Computed values

Compound	Case	Functional	Remark	Result
a-InGaZnO (In:Ga:Zn = 2:1:1)	Zn atom (bonded to 4 O; 3.47 Å from the defect) at interstitial H (charge -1; as a hydroxyl; nearest metals Zn at 2.5 Å, Zn at 2.6 Å, In at 2.6 Å, In at 2.8 Å and Ga at 2.8 Å)	HSE06 on r2SCAN geometries	such values missed their lab check; a learned potential made the glass; metals trap two of the electrons, and in HSE06 such forms are almost never as stable as charge +1; includes a lasting rearrangement of the glass; the sign means little, as η is near 1	nuclear quadrupole coupling constant C_Q of ⁶⁷Zn -28.4 MHz
reduced-density amorphous InGaZnO₄ (ρ = 5.53 g cm⁻³)	Zn atom (bonded to 4 O; 3.84 Å from the defect) at interstitial H (charge -1; as H on metal; nearest metals Ga at 1.7 Å, Zn at 1.8 Å, Zn at 2.1 Å, Zn at 3.3 Å and Ga at 3.7 Å)	LAK on r2SCAN geometries	such values missed their lab check; a learned potential made the glass; usually not the lowest form at this charge; includes a lasting rearrangement of the glass	nuclear quadrupole coupling constant C_Q of ⁶⁷Zn -26.6 MHz
amorphous In-Zn oxide (In:Zn = 1:5)	Zn atom (bonded to 4 O; 2.39 Å from the defect) at interstitial H (charge +1; as a hydroxyl; nearest metals Zn at 2.3 Å, Zn at 2.4 Å, Zn at 2.4 Å, Zn at 2.5 Å and Zn at 2.9 Å)	LAK on r2SCAN geometries	such values missed their lab check; a learned potential made the glass; includes a lasting rearrangement of the glass	nuclear quadrupole coupling constant C_Q of ⁶⁷Zn -17.1 MHz
amorphous GaZnO_x (Ga/Zn = 1/2)	Zn atom (bonded to 4 O; 3.42 Å from the defect) at an O vacancy (charge +2; the missing O was bonded to 4 Zn; nearest metals Zn at 2.2 Å, Zn at 2.6 Å, Zn at 3.0 Å, Ga at 3.1 Å and Zn at 3.2 Å)	HSE06 on r2SCAN geometries	such values missed their lab check; a learned potential made the glass	nuclear quadrupole coupling constant C_Q of ⁶⁷Zn 18.2 MHz
amorphous In-Ga-Zn oxide (In:Ga:Zn = 3:1:2)	Zn atom (neighbours O at 1.87, 1.92, 2.00 and 2.02 Å; nearest metal Zn at 2.86 Å; 2.52 Å from the defect) at interstitial H (charge +1; as a hydroxyl; nearest metals Zn at 2.5 Å, In at 2.5 Å, Zn at 2.7 Å, In at 2.8 Å and Ga at 3.5 Å)	HSE06 on r2SCAN geometries	such values missed their lab check; a learned potential made the glass; includes a lasting rearrangement of the glass	nuclear quadrupole coupling constant C_Q of ⁶⁷Zn -26.2 MHz; asymmetry parameter of the nuclear quadrupole interaction 0.62
amorphous In-Zn oxide (In:Zn = 1:3)	Zn atom (bonded to 4 O; 3.27 Å from the defect) at interstitial H (charge -1; as a hydroxyl; nearest metals In at 2.4 Å, Zn at 2.5 Å, Zn at 2.6 Å, Zn at 2.8 Å and Zn at 2.9 Å)	LAK on r2SCAN geometries	such values missed their lab check; a learned potential made the glass; it may ionize in a larger cell; metals trap two of the electrons, and in HSE06 such forms are almost never as stable as charge +1; includes a lasting rearrangement of the glass	nuclear quadrupole coupling constant C_Q of ⁶⁷Zn 19.4 MHz
a-InGaZnO (In:Ga:Zn = 1:1:2)	Zn atom (neighbours O at 1.90, 1.98, 1.98 and 1.99 Å; nearest metal In at 3.01 Å; 2.33 Å from the defect) at interstitial H (charge +1; as a hydroxyl; nearest metals Zn at 2.3 Å, In at 2.6 Å, In at 2.8 Å, Ga at 2.8 Å and Zn at 3.3 Å)	r²SCAN	such values missed their lab check; a learned potential made the glass	nuclear quadrupole coupling constant C_Q of ⁶⁷Zn 12.6 MHz; asymmetry parameter of the nuclear quadrupole interaction 0.85
amorphous In-Ga-Zn oxide (In:Ga:Zn = 2:1:2)	Zn atom (bonded to 4 O and 1 H; to 4 O without the defect; 2.03 Å from the defect) at an O vacancy holding one H (charge +1; as H on metal; the missing O was bonded to 2 Ga and 1 Zn; nearest metals Ga at 1.8 Å, Zn at 2.1 Å, Ga at 2.3 Å, Zn at 2.9 Å and In at 3.2 Å)	r²SCAN	such values missed their lab check; a learned potential made the glass	nuclear quadrupole coupling constant C_Q of ⁶⁷Zn 39.9 MHz; asymmetry parameter of the nuclear quadrupole interaction 0.06
amorphous In-Ga-Zn oxide (In:Ga:Zn = 1:3:6)	Zn atom (bonded to 3 O; to 4 O without the defect; 2.49 Å from the defect) at an O vacancy holding two H (charge +2; as one H on metal and a hydroxyl; the missing O was bonded to 1 In, 1 Ga and 1 Zn; nearest metals Ga at 2.1 Å, Zn at 2.5 Å, In at 2.7 Å, Zn at 3.3 Å and Ga at 3.5 Å)	HSE06 on r2SCAN geometries	such values missed their lab check; a learned potential made the glass	nuclear quadrupole coupling constant C_Q of ⁶⁷Zn 48.9 MHz
amorphous In-Ga-Zn oxide (In:Ga:Zn = 1:1:4)	Zn atom (bonded to 4 O; 3.62 Å from the defect) at interstitial H (charge -1; as H on metal; nearest metals Zn at 1.7 Å, In at 2.0 Å, Zn at 2.4 Å, Zn at 3.1 Å and Ga at 3.3 Å)	HSE06 on r2SCAN geometries	such values missed their lab check; a learned potential made the glass; usually not the lowest form at this charge	nuclear quadrupole coupling constant C_Q of ⁶⁷Zn 27.8 MHz
amorphous GaZnO_x (Ga/Zn = 1/5)	Zn atom (bonded to 4 O; 2.80 Å from the defect) at interstitial H (charge +1; as a hydroxyl; nearest metals Zn at 2.4 Å, Zn at 2.6 Å, Zn at 2.6 Å, Zn at 2.6 Å and Zn at 2.7 Å)	HSE06 on r2SCAN geometries	such values missed their lab check; a learned potential made the glass; the sign means little, as η is near 1	nuclear quadrupole coupling constant C_Q of ⁶⁷Zn 18.0 MHz
amorphous In-Ga-Zn oxide (In:Ga:Zn = 5:1:3)	Zn atom (neighbours O at 1.92, 1.95 and 1.99 Å; H at 1.71 Å; nearest metal In at 3.21 Å; 1.71 Å from the defect) at interstitial H (charge -1; as H on metal; nearest metals Zn at 1.7 Å, In at 1.9 Å, In at 2.9 Å, Zn at 3.1 Å and In at 3.5 Å)	LAK on r2SCAN geometries	such values missed their lab check; a learned potential made the glass; usually not the lowest form at this charge; includes a lasting rearrangement of the glass	nuclear quadrupole coupling constant C_Q of ⁶⁷Zn -13.4 MHz; asymmetry parameter of the nuclear quadrupole interaction 0.76